Computed values

half-Heusler niobium iron antimonide by MS2 => Nb spin moment 0.00 μ_B, Fe spin moment 0.00 μ_B
Co3Nb (space group P63mc) by rVV10 => Nb spin moment 0.23 μ_B, Co spin moment 1.39 μ_B
Mn2Nb Laves phase by revPBE => Nb spin moment 0.04 μ_B, Mn spin moment 1.09 μ_B
C15 NbCr2 (space group Fd-3m) by revPBE+D3 => Nb spin moment 0.00 μ_B, Cr spin moment 0.00 μ_B